Computed values

formula; symmetry; system; functional; remark; result
C; #227; Ba at a substitutional site; r2SCAN with HSE06 band edges; "not converged with the cell's size; such peaks were too low in GaN"; PL band maximum ħω_max for radiative capture of a CBM electron in charge state +1 3.18 eV
otherwise H-terminated Si(001)-(2×1); -; "reaction Ge2H6(g) → GeH3* + GeH3* (dissociative adsorption; GeH3 goes to the Si atom and GeH3 to the C atom) at the two atoms of one dimer (bare Si and bare C), 2.36 nm² surface cell"; r2SCAN+rVV10; "not checked against measurements; other bonds change too; the product isn't quite the equation's"; ΔE_rxn from the separated reactants to the product -0.95 eV
clean NiSi(010) (Pnma setting, b the shortest axis); -; "surface Si atom (bonded to 4 Ni and Si, and to O of the adsorbate; level with the adsorbate-free surface's top heavy atom) beside intact adsorbed EtOH, coverage = 0.89/nm2"; PBEsol ΔSCF on r2SCAN+rVV10 geometries; "its lab check passed, but had no case like this; the thin slab distorts; the surface is metastable, as it has a lower form"; "Si 2p3/2 core-electron binding energy (CEBE) from EF on a scale anchored to one measured line 100.18 eV; ΔBE(Si 2p3/2) vs. the substrate peak 0.41 eV"
Au₃Zn; #64; r2SCAN-optimized geometry, lattice parameters a > b > c; DFT (PBEsol); -; "specific Sharvin conductance, (001) plane 0.379 ×10¹⁵ S/m²; specific Sharvin conductance, (100) plane 0.317 ×10¹⁵ S/m²; specific Sharvin conductance, (010) plane 0.393 ×10¹⁵ S/m²; specific Sharvin conductance, (110) plane 0.392 ×10¹⁵ S/m²; specific Sharvin conductance, (101) plane 0.378 ×10¹⁵ S/m²; specific Sharvin conductance, (011) plane 0.399 ×10¹⁵ S/m²"
NiAl; #221; isolated 1.82 nm thick (110) slab, thickness: 9 atomic layers, top-side adsorbate: ordered N at 8.6 atoms/nm², temperature: 300 K, transport direction: [11̄0]; PBEsol on rescaled r2SCAN geometries; not checked against measurements; "ballistic-limit G/W (chemical potential shift Δμ = -0.2 eV) 14.1 G₀/nm; ballistic-limit G/W (chemical potential shift Δμ = -0.1 eV) 13.5 G₀/nm; ballistic-limit G/W (chemical potential shift Δμ = +0.1 eV) 13.4 G₀/nm; ballistic-limit G/W (chemical potential shift Δμ = +0.2 eV) 13.4 G₀/nm"
methyl-terminated amorphous SiO₂ with residual OH (2.8 Si-CH₃ and 1.4 OH per nm²), a model of SiOCH; -; "(benzene)(1,3-cyclohexadiene)ruthenium adsorbed on a full inhibitor layer of (dimethylamino)trimethylsilane (bound by SiMe3(NMe2) + H* → SiC3H9* + C2H7N; 0.7 per nm²), A = 1.45 nm², P = 10 Pa"; transition-state theory on ωB97M-V//r2SCAN+rVV10; "not checked against measurements; one patch of a glass that a learned potential made; the slab may have a lower form; with estimated vibrations"; log10 θeq of the intact molecule at 250 °C, neglecting reactions -7.9
clean TiN(100) surface; -; recoil ejection of Ti from the surface, primary knock-on atom Ti, 0.16 Å deeper than the outermost atom, 5 Ti–N bonds to the slab, directed along the normal toward vacuum, 0.71 nm² cell, 0 K; r2SCAN molecular dynamics; "not checked against measurements; the free atom's calculated spin isn't the real one's"; "outward kinetic energy of escaped titanium (estimated, 9.442 eV recoil) 0.37 eV; outward kinetic energy of escaped titanium (estimated, 13.34 eV recoil) 4.13 eV"
OH⁻ + Cr DEA channel of gaseous Cr(OH); -; -; ωB97M-V//ωB97X-D3(BJ); not checked against measurements; thermochemical threshold at 0 K 1.94 eV